formula	space group	case	theory	remark	magnetic moment [Bohr magnetons per atom]	experiment
Ni-Li-Cu compound Ni8LiCu3	P-3m1	-	r²SCAN	-	0.42	-
barium strontium manganese oxide Ba2SrMn2O8	R-3m	-	optB88-vdW+U	-	0.31	-
Co-Fe-Al compound Co2FeAl	Fm-3m	-	optB88-vdW	-	1.23	saturation moment per atom 1.24 μB (Heusler)
orthorhombic CuGeO3	-	-1.5% [010] uniaxial strain	PBEsol+D3(BJ)	not the ground state	0.19	-